At the scalar-relativistic r2SCAN level, a free pair of neutral carbon and germanium atoms (lowest electronic state found, relative to the separate atoms) (remark: not checked against measurements) shows an interaction energy (0.9 Å apart) of 46.74 eV, an interaction energy (1 Å apart) of 27.93 eV, an interaction energy (1.1 Å apart) of 15.68 eV, an interaction energy (1.2 Å apart) of 7.763 eV, an interaction energy (1.3 Å apart) of 2.802 eV and an interaction energy (1.4 Å apart) of -0.154 eV. According to scalar-relativistic ωB97M-V, a free pair of neutral oxygen and silicon atoms (lowest electronic state found, relative to the separate atoms) (remark: not checked against measurements) has an interaction energy (0.35 Å apart) of 787.1 eV, an interaction energy (0.4 Å apart) of 554.3 eV, an interaction energy (0.45 Å apart) of 401.2 eV, an interaction energy (0.5 Å apart) of 298.3 eV, an interaction energy (0.6 Å apart) of 177.7 eV and an interaction energy (0.7 Å apart) of 113.9 eV. According to scalar-relativistic Hartree-Fock, an isolated pair of neutral Cl and Zr atoms (lowest electronic state found, relative to the separate atoms) (remark: not checked against measurements) has an interaction energy (2 Å apart) of -1.998 eV. At the scalar-relativistic ωB97M-V level, a free pair of neutral calcium and iodine atoms (lowest electronic state found, relative to the separate atoms) (remark: not checked against measurements) shows an interaction energy (2 Å apart) of 3.328 eV, an interaction energy (2.2 Å apart) of -0.232 eV and an interaction energy (2.4 Å apart) of -2.000 eV. According to scalar-relativistic MP2, an isolated pair of neutral Br and Sb atoms (lowest electronic state found, relative to the separate atoms) (remark: not checked against measurements) has an interaction energy (0.45 Å apart) of 3569.7 eV, an interaction energy (0.5 Å apart) of 2593.9 eV, an interaction energy (0.6 Å apart) of 1480.5 eV, an interaction energy (0.7 Å apart) of 895.5 eV, an interaction energy (0.8 Å apart) of 546.1 eV and an interaction energy (0.9 Å apart) of 335.9 eV. At the scalar-relativistic ωB97M-V level, a free pair of neutral phosphorus and zinc atoms (lowest electronic state found, relative to the separate atoms) (remark: not checked against measurements) shows an interaction energy (0.5 Å apart) of 876.8 eV, an interaction energy (0.6 Å apart) of 505.0 eV, an interaction energy (0.7 Å apart) of 284.1 eV, an interaction energy (0.8 Å apart) of 164.3 eV, an interaction energy (0.9 Å apart) of 99.76 eV and an interaction energy (1 Å apart) of 63.38 eV. At the scalar-relativistic r2SCAN level, a free pair of neutral hydrogen and chlorine atoms (lowest electronic state found, relative to the separate atoms) (remark: not checked against measurements) shows an interaction energy (0.05 Å apart) of 3523.2 eV, an interaction energy (0.07 Å apart) of 2260.0 eV, an interaction energy (0.1 Å apart) of 1353.8 eV, an interaction energy (0.125 Å apart) of 955.0 eV, an interaction energy (0.15 Å apart) of 706.2 eV and an interaction energy (0.2 Å apart) of 427.8 eV. At the scalar-relativistic ωB97M-V level, a free pair of neutral sodium and magnesium atoms (lowest electronic state found, relative to the separate atoms) (remark: not checked against measurements) shows an interaction energy (0.35 Å apart) of 907.1 eV, an interaction energy (0.4 Å apart) of 645.6 eV, an interaction energy (0.45 Å apart) of 475.8 eV, an interaction energy (0.5 Å apart) of 363.1 eV, an interaction energy (0.6 Å apart) of 234.4 eV and an interaction energy (0.7 Å apart) of 156.1 eV. At the scalar-relativistic PBE0 level, an isolated pair of neutral Ba and Re atoms (lowest electronic state found, relative to the separate atoms) (remark: not checked against measurements) shows an interaction energy (0.9 Å apart) of 509.9 eV, an interaction energy (1 Å apart) of 321.5 eV and an interaction energy (1.1 Å apart) of 204.3 eV. At the scalar-relativistic CCSD(T) level, a free pair of neutral chlorine and krypton atoms (lowest electronic state found, relative to the separate atoms) (remark: not checked against measurements) shows an interaction energy (1.5 Å apart) of 19.00 eV, an interaction energy (1.6 Å apart) of 13.40 eV, an interaction energy (1.8 Å apart) of 6.658 eV, an interaction energy (2 Å apart) of 3.217 eV, an interaction energy (2.2 Å apart) of 1.507 eV and an interaction energy (2.4 Å apart) of 0.688 eV. At the scalar-relativistic r2SCAN level, an isolated pair of neutral Te and W atoms (lowest electronic state found, relative to the separate atoms) (remark: not checked against measurements; lacks spin-orbit coupling, which matters here) shows an interaction energy (1.1 Å apart) of 195.0 eV, an interaction energy (1.2 Å apart) of 128.1 eV, an interaction energy (1.3 Å apart) of 85.07 eV, an interaction energy (1.4 Å apart) of 56.76 eV, an interaction energy (1.5 Å apart) of 37.31 eV and an interaction energy (1.6 Å apart) of 23.30 eV. At the scalar-relativistic MP2 level, a free pair of neutral phosphorus and ruthenium atoms (lowest electronic state found, relative to the separate atoms) (remark: not checked against measurements) shows an interaction energy (0.5 Å apart) of 1224.8 eV, an interaction energy (0.6 Å apart) of 702.0 eV, an interaction energy (0.7 Å apart) of 427.4 eV, an interaction energy (0.8 Å apart) of 266.7 eV, an interaction energy (0.9 Å apart) of 165.2 eV and an interaction energy (1 Å apart) of 99.70 eV. According to scalar-relativistic LDA, an isolated pair of neutral Li and Cs atoms (lowest electronic state found, relative to the separate atoms) (remark: not checked against measurements) has an interaction energy (1.4 Å apart) of 12.47 eV, an interaction energy (1.5 Å apart) of 8.948 eV, an interaction energy (1.6 Å apart) of 6.447 eV, an interaction energy (1.8 Å apart) of 3.430 eV, an interaction energy (2 Å apart) of 1.885 eV and an interaction energy (2.2 Å apart) of 1.003 eV. At the scalar-relativistic CCSD(T) level, an isolated pair of neutral He and Cr atoms (lowest electronic state found, relative to the separate atoms) (remark: not checked against measurements) shows an interaction energy (0.7 Å apart) of 47.27 eV, an interaction energy (0.8 Å apart) of 30.46 eV, an interaction energy (0.9 Å apart) of 19.53 eV, an interaction energy (1 Å apart) of 12.47 eV, an interaction energy (1.1 Å apart) of 7.978 eV and an interaction energy (1.2 Å apart) of 5.177 eV. At the scalar-relativistic r2SCAN level, a free pair of neutral sodium and chromium atoms (lowest electronic state found, relative to the separate atoms) (remark: not checked against measurements) shows an interaction energy (0.45 Å apart) of 770.6 eV, an interaction energy (0.5 Å apart) of 557.0 eV, an interaction energy (0.6 Å apart) of 313.8 eV, an interaction energy (0.7 Å apart) of 194.6 eV, an interaction energy (0.8 Å apart) of 129.3 eV and an interaction energy (0.9 Å apart) of 86.76 eV. According to scalar-relativistic Hartree-Fock, a free pair of neutral germanium and indium atoms (lowest electronic state found, relative to the separate atoms) (remark: not checked against measurements) has an interaction energy (2.4 Å apart) of -0.990 eV. At the scalar-relativistic Hartree-Fock level, a free pair of neutral rubidium and xenon atoms (lowest electronic state found, relative to the separate atoms) (remark: not checked against measurements) shows an interaction energy (0.3 Å apart) of 11579.1 eV, an interaction energy (0.35 Å apart) of 7928.6 eV, an interaction energy (0.4 Å apart) of 5456.0 eV, an interaction energy (0.45 Å apart) of 3890.0 eV, an interaction energy (0.5 Å apart) of 2878.6 eV and an interaction energy (0.6 Å apart) of 1688.4 eV. At the scalar-relativistic Hartree-Fock level, a free pair of neutral iodine and tungsten atoms (lowest electronic state found, relative to the separate atoms) (remark: not checked against measurements) shows an interaction energy (0.4 Å apart) of 8457.2 eV, an interaction energy (0.45 Å apart) of 5852.2 eV, an interaction energy (0.5 Å apart) of 4186.8 eV, an interaction energy (0.6 Å apart) of 2305.1 eV, an interaction energy (0.7 Å apart) of 1327.2 eV and an interaction energy (0.8 Å apart) of 790.9 eV. According to scalar-relativistic r2SCAN, a free pair of neutral magnesium and niobium atoms (lowest electronic state found, relative to the separate atoms) (remark: not checked against measurements) has an interaction energy (0.2 Å apart) of 9233.8 eV, an interaction energy (0.25 Å apart) of 5704.4 eV, an interaction energy (0.3 Å apart) of 3714.3 eV, an interaction energy (0.35 Å apart) of 2546.2 eV, an interaction energy (0.4 Å apart) of 1825.1 eV and an interaction energy (0.45 Å apart) of 1346.7 eV. At the scalar-relativistic MP2 level, an isolated pair of neutral Tc and La atoms (lowest electronic state found, relative to the separate atoms) (remark: not checked against measurements) shows an interaction energy (0.9 Å apart) of 409.5 eV, an interaction energy (1 Å apart) of 254.5 eV, an interaction energy (1.1 Å apart) of 156.6 eV, an interaction energy (1.2 Å apart) of 95.08 eV, an interaction energy (1.3 Å apart) of 56.36 eV and an interaction energy (1.4 Å apart) of 31.89 eV. According to scalar-relativistic LDA, a free pair of neutral zinc and iridium atoms (lowest electronic state found, relative to the separate atoms) (remark: not checked against measurements; lacks spin-orbit coupling, which matters here) has an interaction energy (1 Å apart) of 164.6 eV, an interaction energy (1.1 Å apart) of 101.7 eV, an interaction energy (1.2 Å apart) of 63.11 eV, an interaction energy (1.3 Å apart) of 39.16 eV, an interaction energy (1.4 Å apart) of 23.99 eV and an interaction energy (1.5 Å apart) of 14.29 eV. According to scalar-relativistic r2SCAN, a free pair of neutral krypton and iodine atoms (lowest electronic state found, relative to the separate atoms) (remark: not checked against measurements) has an interaction energy (2.2 Å apart) of 3.966 eV, an interaction energy (2.4 Å apart) of 1.933 eV, an interaction energy (2.6 Å apart) of 0.891 eV, an interaction energy (2.8 Å apart) of 0.376 eV, an interaction energy (3 Å apart) of 0.132 eV and an interaction energy (3.25 Å apart) of 0.009 eV. According to scalar-relativistic Hartree-Fock, a free pair of neutral fluorine and niobium atoms (lowest electronic state found, relative to the separate atoms) (remark: not checked against measurements) has an interaction energy (0.5 Å apart) of 759.5 eV, an interaction energy (0.6 Å apart) of 429.3 eV, an interaction energy (0.7 Å apart) of 239.6 eV, an interaction energy (0.8 Å apart) of 136.1 eV, an interaction energy (0.9 Å apart) of 79.43 eV and an interaction energy (1 Å apart) of 47.30 eV. According to scalar-relativistic ωB97M-V, a free pair of neutral potassium and indium atoms (lowest electronic state found, relative to the separate atoms) (remark: not checked against measurements) has an interaction energy (0.25 Å apart) of 9687.1 eV, an interaction energy (0.3 Å apart) of 6455.9 eV, an interaction energy (0.35 Å apart) of 4356.7 eV, an interaction energy (0.4 Å apart) of 3058.8 eV, an interaction energy (0.45 Å apart) of 2220.6 eV and an interaction energy (0.5 Å apart) of 1656.8 eV. At the scalar-relativistic CCSD(T) level, a free pair of neutral phosphorus and cadmium atoms (lowest electronic state found, relative to the separate atoms) (remark: not checked against measurements) shows an interaction energy (1.3 Å apart) of 30.67 eV, an interaction energy (1.4 Å apart) of 20.53 eV, an interaction energy (1.5 Å apart) of 13.75 eV, an interaction energy (1.6 Å apart) of 9.094 eV, an interaction energy (2 Å apart) of 1.433 eV and an interaction energy (2.2 Å apart) of 0.596 eV. At the scalar-relativistic PBE0 level, a free pair of neutral scandium and manganese atoms (lowest electronic state found, relative to the separate atoms) (remark: not checked against measurements) shows an interaction energy (1.1 Å apart) of 33.57 eV, an interaction energy (1.2 Å apart) of 19.73 eV, an interaction energy (1.3 Å apart) of 11.36 eV, an interaction energy (1.4 Å apart) of 6.228 eV, an interaction energy (1.5 Å apart) of 3.497 eV and an interaction energy (1.6 Å apart) of 2.063 eV. At the scalar-relativistic PBE0 level, a free pair of neutral arsenic and strontium atoms (lowest electronic state found, relative to the separate atoms) (remark: not checked against measurements) shows an interaction energy (2.2 Å apart) of 0.244 eV and an interaction energy (2.4 Å apart) of -0.610 eV. At the scalar-relativistic MP2 level, a free pair of neutral argon and lead atoms (lowest electronic state found, relative to the separate atoms) (remark: not checked against measurements) shows an interaction energy (0.4 Å apart) of 4015.5 eV, an interaction energy (0.45 Å apart) of 2858.6 eV, an interaction energy (0.5 Å apart) of 2091.2 eV, an interaction energy (0.6 Å apart) of 1199.3 eV, an interaction energy (0.7 Å apart) of 713.9 eV and an interaction energy (0.8 Å apart) of 436.0 eV. At the scalar-relativistic LDA level, a free pair of neutral argon and indium atoms (lowest electronic state found, relative to the separate atoms) (remark: not checked against measurements) shows an interaction energy (3.25 Å apart) of -0.091 eV. At the scalar-relativistic ωB97M-V level, a free pair of neutral strontium and hafnium atoms (lowest electronic state found, relative to the separate atoms) (remark: not checked against measurements) shows an interaction energy (0.8 Å apart) of 567.9 eV, an interaction energy (0.9 Å apart) of 353.4 eV and an interaction energy (1 Å apart) of 225.3 eV. According to scalar-relativistic PBE0, a free pair of neutral xenon and iridium atoms (lowest electronic state found, relative to the separate atoms) (remark: not checked against measurements) has an interaction energy (0.4 Å apart) of 8799.3 eV, an interaction energy (0.45 Å apart) of 6124.5 eV, an interaction energy (0.5 Å apart) of 4418.0 eV, an interaction energy (0.6 Å apart) of 2464.5 eV, an interaction energy (0.7 Å apart) of 1424.6 eV and an interaction energy (0.8 Å apart) of 850.2 eV. At the scalar-relativistic r2SCAN level, a free pair of neutral nitrogen and rubidium atoms (lowest electronic state found, relative to the separate atoms) (remark: not checked against measurements) shows an interaction energy (1.6 Å apart) of 2.632 eV, an interaction energy (1.8 Å apart) of 1.200 eV, an interaction energy (2 Å apart) of -0.225 eV and an interaction energy (2.2 Å apart) of -0.871 eV.